DFT results

| compound | symmetry | system | functional | result |
|---|---|---|---|---|
| Zr3CN | - | (0001)-oriented film, thickness ≈ 10 Å | DFT (PBEsol) | near-Fermi-level density of states (DOS, window half-width ≈ 0.2 eV) 0.729 states/eV per atom |
| orthorhombic molybdenum digermanide | - | (001) facet, 4.3 Å thick | DFT (PBEsol) | near-Fermi-level density of states (DOS, window half-width ≈ 0.2 eV) 0.804 states/eV per atom |
| HfN | P63/mmc | - | DFT (PBEsol) | near-Fermi-level density of states (DOS, window half-width ≈ 0.2 eV) 0.256 states/eV per atom |
| CoNi2 | P-3m1 | (0001) facet, 12.0 Å thick | DFT (r2SCAN) | near-Fermi-level density of states (DOS, window half-width ≈ 0.2 eV) 0.959 states/eV per atom; spin polarisation of the electronic states near the Fermi level -69.99 %; maximum local spin moment 1.922 μ_B |